{"compound": "hydroxylated α-Al2O3(0001) (15.3 bridging OH/nm²)", "system": "Al atom (in a molecule with no bond to the surface; bonded to 3 C) of intact adsorbed Al2Me6, adsorbate coverage of 0.73 per nm²", "method": "PBEsol ΔSCF on r2SCAN+rVV10 geometries", "remark": "its lab check passed, but had no case like this; partly dissociated, with a bond stretched by over 18%", "aluminum 2p3/2 core-electron binding energy shift (ΔCEBE) from the same level in the substrate [eV]": -0.50}